According to r²SCAN+SOC, AlPt6Zr [No. 123] has a density of states within about 0.2 eV of the Fermi level of 0.478 states/eV per atom.

According to optB88-vdW, C3Si7 [No. 8] (under biaxial strain of +2.4% in the (001) plane) has a density of states within about 0.2 eV of the Fermi level of 0.093 states/eV per atom.

At the GGA-PBEsol level, SrPtPb [P-6m2] shows a density of states within about 0.2 eV of the Fermi level of 0.530 states/eV per atom, a mean Fermi velocity of 6.271 10⁵ m/s and an energy relative to the P213 structure of -19.12 meV/atom.

At the r²SCAN level, Mn4CaBaAs4 [No. 6] (under biaxial strain of +1% in the (001) plane) shows a density of states within about 0.2 eV of the Fermi level of 0.473 states/eV per atom and a largest spin moment on one atom of 3.771 μB.

According to HSE, Al2ZnLaGe [No. 107] has a density of states within about 0.2 eV of the Fermi level of 0.409 states/eV per atom.

According to vdW-DF-cx, GaHgSSe [No. 186] (in the unit cell of InGaSSe) has a density of states within about 0.2 eV of the Fermi level of 0.608 states/eV per atom.

According to DFT-LDA, In2Cu2BiSb [P-4m2] (at 4 GPa) (remark: doubtful: the k-mesh, or the interpolation on it, may be too coarse) has a density of states within about 0.2 eV of the Fermi level of 0.461 states/eV per atom.

According to GGA-PBEsol, HgPd6Pt [No. 123] has a density of states within about 0.2 eV of the Fermi level of 1.625 states/eV per atom.

According to r²SCAN, MoTa6 [No. 139] (under biaxial strain of -4.5% in the (110) plane) has a density of states within about 0.2 eV of the Fermi level of 1.095 states/eV per atom, an energy relative to the unstrained cell of 70.22 meV/atom and a mean in-plane stress, positive in tension of -14.88 GPa.

At the MS1 level, Cu3Ni2 [No. 164] shows a density of states within about 0.2 eV of the Fermi level of 0.996 states/eV per atom.

According to WC, BaTiP2 [R-3m] (on the lattice of BaHfP2) has a density of states within about 0.2 eV of the Fermi level of 0.290 states/eV per atom and a mean Fermi velocity of 4.404 10⁵ m/s.

At the r²SCAN level, InSc3O [No. 221] (uniaxial [111] strain of +0.5%) shows a density of states within about 0.2 eV of the Fermi level of 0.664 states/eV per atom, an energy relative to the unstrained cell of 0.213 meV/atom and a uniaxial stress, positive in tension of 0.867 GPa.

At the DFT-LDA level, Ti5Te4 [No. 87] (under an applied pressure of 1 GPa) shows a density of states within about 0.2 eV of the Fermi level of 0.696 states/eV per atom.

At the rev-vdW-DF2 level, VSnHfS6 [No. 149] shows a density of states within about 0.2 eV of the Fermi level of 0.422 states/eV per atom, a spin polarisation near the Fermi level of 57.20 % and a largest spin moment on one atom of 0.911 μB.

At the optB88-vdW level, VNi7Ge2 [I4/mmm] (at 4 GPa) shows a density of states within about 0.2 eV of the Fermi level of 0.459 states/eV per atom.

According to GGA-PBEsol, VNi5Cu2 [I4/mmm] (+2.4% biaxial strain in the (001) plane, other dimensions held) has a density of states within about 0.2 eV of the Fermi level of 0.730 states/eV per atom, an energy relative to the unstrained cell of 16.40 meV/atom and a mean in-plane stress, positive in tension of 9.720 GPa.